First-principles data

formula, space group, case, functional, remark, result, expt.
Ag8Li, P-3m1, on the lattice of Ag8Cu, SG4, -, density of states within about 0.2 eV of the Fermi energy 0.266 states/eV per atom, -
MgCdSe2, P4/mmm, -, SevenNet-0 (machine-learned potential), -, volume 22.6 Å³ per atom, -
Pt, Fm-3m, -, r2SCAN, -, density of states within about 0.2 eV of the Fermi energy 1.798 states/eV per atom; avg. Fermi velocity vF 4.224 10⁵ m/s; arithmetic mean of the Voigt and Reuss shear moduli 57.57 GPa; E_Hill 161.0 GPa; c11 321.4 GPa; c12 236.4 GPa, "shear modulus 61.2 GPa (fcc), Young's modulus 168 GPa (fcc), C11 346.7 GPa (cubic, single crystal), C12 251 GPa (cubic, single crystal, 298 K)"
CsMgF3, Pm-3m, started as I4/mcm, LDA, -, enthalpy of formation -3.48 eV atom⁻¹, -
TaRhCu2Ni2, Imm2, -, PBEsol, -, ΘD (elastic) 433.7 K, -
C6H8As2O4S, P21/m, -, r2SCAN+D4, doubtful, effective mass of electrons 3.94 mₑ, -
Rh4Fe, R-3m, -, PBEsol, -, enthalpy of formation 0.01 eV atom⁻¹, -
CdSbO2F, P21/m, -2% uniaxial strain along [010], rev-vdW-DF2, -, effective mass of electrons 0.91 mₑ, -